Computed values

With ωB97X-D3(BJ), we obtain for the transition state for conversion of Al(CH3)2(NH2) and NH3 into Al(CH3)(NH2)2 and CH4 by homogeneous vapor-phase protonolysis (on the singlet potential energy surface) an unsigned imaginary frequency ν_i of 1494 cm^-1, an Al–H bond length (additional bond between the reactants) of 1.81 Å, a Mayer bond order of the additional Al–H bond between the two reactants of 0.17 and a Hirshfeld charge of the first reactant fragment of -0.04 e.
With B3LYP-D4/C-PCM, we obtain for the third transition state in the aqueous cleavage of the Al-O bond of Al(OH)2(H2O)-OSi(OH)3 (a cluster model of a silicate of Al) by H3PO4 (3 further explicit waters, etchant at 1 mol/L, a path on which the metal first binds the new group; at this point: 2 H transfers) an imag. freq. (abs. value) of 770 cm^-1.
With ωB97X-D3(BJ), we obtain for the transition state for conversion of SiBr3OCH3 and CH3OH into SiBr2(OCH3)2 and HBr by homogeneous vapor-phase protonolysis (on the singlet potential energy surface) an unsigned imaginary frequency ν_i of 103 cm^-1 and a Hirshfeld charge of the first reactant fragment of -0.26 e.
Calculations on the TiH3F + SiH4 → TiH4 + SiH3F TS (ligand exchange, gas phase) (on the singlet potential energy surface) with ωB97X-D3(BJ) yield an unsigned imaginary frequency ν_i of 236 cm^-1, a Ti–Si bond length (additional bond between the reactants) of 2.91 Å, a Mayer bond order of the additional Ti–Si bond between the two reactants of 0.22 and a Hirshfeld charge of the first reactant fragment of -0.02 e.
Calculations on the transition state of the gas-phase reaction MoH2Cp2 + Si(OCH3)(OSiH3)3 → MoH2(CH3O)Cp + Si(OSiH3)3(cyclo[CHCHCHCHCH]) (singlet path; second reactant: a molecular model of a methoxy group; surface modeled: silica) with ωB97X-D3(BJ) yield an unsigned imaginary frequency ν_i of 232 cm^-1 and a Hirshfeld charge of the first reactant fragment of 0.16 e.
With ωB97X-D3(BJ), we obtain for the transition state of the gas-phase oxidative addition Ir(acac)(CO)2 + HBr → IrH(acac)Br(CO)2 (singlet path; acac: acetylacetonate) an unsigned imaginary frequency ν_i of 471 cm^-1 and a Hirshfeld charge of the first reactant fragment of 0.23 e.
Calculations on the transition state for conversion of SiH2I2 and H2O2 into SiH2IOOH and HI by homogeneous vapor-phase protonolysis (on the singlet potential energy surface) with ωB97X-D3(BJ) yield an unsigned imaginary frequency ν_i of 177 cm^-1 and a Hirshfeld charge of the first reactant fragment of -0.16 e.
With ωB97X-D3(BJ), we obtain for the transition state of the gas-phase ligand exchange Sb(N(CH3)2)3 + AlH3 → SbH(N(CH3)2)2 + AlH2(N(CH3)2) (on the singlet potential energy surface) an unsigned imaginary frequency ν_i of 86 cm^-1, a Sb–Al bond length (additional bond between the reactants) of 2.96 Å, a Mayer bond order of the additional Sb–Al bond between the two reactants of 0.21 and a Hirshfeld charge of the first reactant fragment of 0.10 e.
Calculations on the transition state of the gas-phase protolysis In(CH3)3 + PH3 → In(CH3)2(PH2) + CH4 (singlet path) with ωB97X-D3(BJ) yield an unsigned imaginary frequency ν_i of 1447 cm^-1, an In–H bond length (additional bond between the reactants) of 1.94 Å, a Mayer bond order of the additional In–H bond between the two reactants of 0.13 and a Hirshfeld charge of the first reactant fragment of 0.08 e.
With ωB97X-D3(BJ), we obtain for the transition state of the gas-phase oxidative addition Rh(Me-amd)(CO)2 + HF → RhH(Me-amd)F(CO)2 (singlet path; Me-amd: N,N'-dimethylacetamidinate) an unsigned imaginary frequency ν_i of 981 cm^-1 and a Hirshfeld charge of the first reactant fragment of 0.34 e.
With ωB97X-D3(BJ), we obtain for the gas-phase oxidative-addition TS for MoCl4 + Cl2 → MoCl6 (along the triplet reaction path) an unsigned imaginary frequency ν_i of 770 cm^-1, a Hirshfeld charge of the first reactant fragment of -0.11 e and a summed atomic spin populations Σρ_spin of the reactant 1 fragment of 1.58.
Calculations on transition state 2 of the Zr(OH)2F-OZr(OH)3 + HF2⁻ reaction in aqueous solution (Zr–O scission, cluster model of ZrO2) (3 further explicit waters, etchant at 1 mol/L, a path on which the metal first binds the new group; at this point: Zr-F forms) with B3LYP-D4/C-PCM yield an imag. freq. (abs. value) of 84 cm^-1 and a bond angle between the attacking and departing groups of 59 °.